## V2Mn3CoGa2 (R3m)
r2SCAN results
mean Bader charge (V): 0.69 e
mean Bader charge (Mn): 0.03 e
mean Bader charge (Co): -0.53 e
mean Bader charge (Ga): -0.47 e

## ZrTi$_{6}$Pb$_{4}$ (R-3m)
r2SCAN results
field gradient Vzz (Zr): -6.72 ×10²¹ V/m²
field gradient's asymmetry (Zr): 0.03
quadrupole coupling size (Zr): 28.6 MHz
highest NQR line (Zr): 8.58 MHz
field gradient Vzz (Ti): -3.54 ×10²¹ V/m²
field gradient's asymmetry (Ti): 0.05

## Ni7AlSb2P2 (I4/mmm)
r2SCAN results
permittivity at 633 nm (ε1): -11
permittivity at 633 nm (ε2): 20

## Rb2AgGdCl6 (Fm-3m)
r2SCAN+rVV10 results
mean Bader basin volume (Rb): 31.4 Å³
mean Bader basin volume (Ag): 18.1 Å³
mean Bader basin volume (Gd): 15.6 Å³
mean Bader basin volume (Cl): 33.5 Å³

## TbTiGe (I4/mmm)
r2SCAN results
site moments without 4f moments (Tb): 0.22 μB
site moments without 4f moments (Ti): 1.02 μB
site moments without 4f moments (Ge): -0.08 μB

## Pb$_{2}$CdO$_{2}$F$_{2}$ (C2/m)
r2SCAN+rVV10 results
electrons per atom (filled shells, O 2p): 5.0
band centre from the valence band top (filled shells, O 2p): -2.24 eV
electrons per atom (filled shells, F 2p): 5.7
band centre from the valence band top (filled shells, F 2p): -3.65 eV

## AlHgKF6 (P-31c)
r2SCAN results
nearest neighbours (Al–F): 1.82 Å
nearest neighbours (Hg–F): 2.31 Å
nearest neighbours (K–F): 2.66 Å

## Ca$_{2}$Mg$_{2}$Cu (Ibam)
r2SCAN results
remark: elastically unstable
elastic constant (C44): 20.7 GPa
elastic constant (C55): -4.1 GPa
elastic constant (C66): 11.8 GPa